Compound; Space group; Method; Result
anti-Ruddlesden-Popper Ca4Sb2O; I4/mmm; r2SCAN with spin-orbit coupling; "spin-orbit split-off energy Δ_SO (r2SCAN) 0.555 eV; VBM spin splitting (r2SCAN) 0.000 meV; α_R (VBM, r2SCAN) 0.00 eV Å; conduction-band-edge spin splitting calculated with r²SCAN 0.000 meV; r²SCAN conduction-band-edge Rashba constant 0.00 eV Å"
β-silver tetraiodomercurate; -; r2SCAN with spin-orbit coupling; "spin-orbit split-off energy Δ_SO (r2SCAN) 0.692 eV; VBM spin splitting (r2SCAN) 1 meV; α_R (VBM, r2SCAN) 0.08 eV Å; conduction-band-edge spin splitting calculated with r²SCAN 1 meV; r²SCAN conduction-band-edge Rashba constant 0.12 eV Å"
orthorhombic I1 Lu1 Se1; Pmmn; r2SCAN with spin-orbit coupling; "spin-orbit split-off energy Δ_SO (r2SCAN) 0.705 eV; VBM spin splitting (r2SCAN) 0.000 meV; α_R (VBM, r2SCAN) 0.00 eV Å; conduction-band-edge spin splitting calculated with r²SCAN 0.000 meV; r²SCAN conduction-band-edge Rashba constant 0.00 eV Å"
Li2HgGeSe4; I-42m; r2SCAN with spin-orbit coupling; "spin-orbit split-off energy Δ_SO (r2SCAN) 0.355 eV; VBM spin splitting (r2SCAN) 4 meV; α_R (VBM, r2SCAN) 0.24 eV Å; conduction-band-edge spin splitting calculated with r²SCAN 0.000 meV; r²SCAN conduction-band-edge Rashba constant 0.01 eV Å"
NaCl-type barium telluride; -; r2SCAN with spin-orbit coupling; "spin-orbit split-off energy Δ_SO (r2SCAN) 0.830 eV; VBM spin splitting (r2SCAN) 0.000 meV; α_R (VBM, r2SCAN) 0.00 eV Å; conduction-band-edge spin splitting calculated with r²SCAN 0.000 meV; r²SCAN conduction-band-edge Rashba constant 0.00 eV Å"
CsBaRhH6; F-43m; r2SCAN with spin-orbit coupling; "spin-orbit split-off energy Δ_SO (r2SCAN) 0.168 eV; VBM spin splitting (r2SCAN) 0.000 meV; α_R (VBM, r2SCAN) 0.00 eV Å; conduction-band-edge spin splitting calculated with r²SCAN 0.000 meV; r²SCAN conduction-band-edge Rashba constant 0.01 eV Å"
cubic BAs; F-43m; r2SCAN with spin-orbit coupling; "spin-orbit split-off energy Δ_SO (r2SCAN) 0.213 eV; VBM spin splitting (r2SCAN) 0.000 meV; conduction-band-edge spin splitting calculated with r²SCAN 0.000 meV; r2SCAN VBM valley splitting 0.000 meV"
Lu2AgCuTe4; Cm; r2SCAN with spin-orbit coupling; "spin-orbit split-off energy Δ_SO (r2SCAN) 0.737 eV; VBM spin splitting (r2SCAN) 3 meV; α_R (VBM, r2SCAN) 0.20 eV Å; r2SCAN share of the spin texture along one axis near the VBM 100 %; r2SCAN overall share of valence-band-edge spins along a single axis 98 %"